[MS-B86bl] SrPdRhGe2 (I-4m2), on the lattice of CaPdRhGe2: electronic density of states near the Fermi level (within about 0.2 eV) = 0.613 states/eV per atom
[GGA-PBEsol] Mg₄Pt₂SnGe (P6̄m2): bulk modulus K = 95 GPa
[PBEsol+DMFT] ScRuIn (I4mm): largest local d moment surviving at long times in the paramagnet = 0.030 μ_B, largest instantaneous d-electron local moment = 1.467 μ_B
[DSH] TlAlS₂ (I4̄m2), at the lattice parameters of KAlS₂: theoretical VBM–CBM gap = 2.44 eV